First-principles data

MACE-MPA-0 (machine-learned potential) run on Al5P2As2Sb (R3m), at 1.5 GPa finished: lowest optical phonon at the zone centre (negative if imaginary) = 47.03 cm⁻¹
PET-OMat-S (machine-learned potential) run on Cu₂SiS₃ (#44), constrained to the Cu₂GeS₃ lattice finished: lowest optical phonon at the zone centre (negative if imaginary) = 74.64 cm⁻¹
PET-OMat-S (machine-learned potential) run on Mg4TeSe3 (Pm-3m), -1% biaxial strain in the (111) plane finished: lowest optical phonon at the zone centre (negative if imaginary) = 51.04 cm⁻¹
WC run on β-MoGe₂ (#139) finished: lowest optical phonon at the zone centre (negative if imaginary) = 190.1 cm⁻¹